DFT results

DFT-r2SCAN predicts that Cu2InAlSe3S in P1, triclinic has a density of 5.04 g/cm³, an energy above competing phases of 25 meV/atom and a cohesive energy of 3.73 eV/atom.
r2SCAN+rVV10 gives Cu2HgSiTe4 in Pmn21 a density of 6.53 g/cm³, an energy above competing phases of 4 meV/atom and a cohesive energy of 3.10 eV/atom. In experiments on Cu2HgSiTe4 (tetragonal, I-42m), the density is 6.5416 g/cm³ (calculated from X-ray cell).
DFT-PBEsol gives NbVTcRu in F-43m a density of 9.86 g/cm³, an energy above competing phases of 65 meV/atom and a states at Fermi level of 1.03 per eV per atom.
DFT-PBEsol gives half-Heusler ScPtSb a density of 9.56 g/cm³ and an energy above competing phases of -235 meV/atom.
DFT-r2SCAN predicts that Ca4LaBiTa2O12 in P21, monoclinic has a density of 6.49 g/cm³ and an energy above competing phases of 12 meV/atom.
DFT-r2SCAN predicts that CaGa2N2 in P-6m2 has a density of 5.24 g/cm³, an energy above competing phases of 42 meV/atom and a cohesive energy of 4.20 eV/atom.
r2SCAN+rVV10 predicts that 1T-platinum(IV) sulfide in P-3m1, trigonal has a density of 7.68 g/cm³, an energy above competing phases of -98 meV/atom and a cohesive energy of 4.54 eV/atom. When PtS2 (P-3m1) is measured, the density is 7.85 g/cm³ (300 K) and the cohesive energy is 4.25 eV per atom (heats of formation).
r2SCAN+rVV10 predicts that AgAuInAlTe4 in I-4, tetragonal has a density of 6.31 g/cm³, an energy above competing phases of 30 meV/atom and a cohesive energy of 3.24 eV/atom.